HfZr3Se6Te2 (space group P3m1), at 1.5 GPa | HSE06+D3(BJ) | density of states within about 0.4 eV of the Fermi level: 0.128 states/eV per atom
tetragonal CoRh$_2$ScB (space group P4/mmm, no. 123) | PBEsol+SOC | computed band gap: 0.00 eV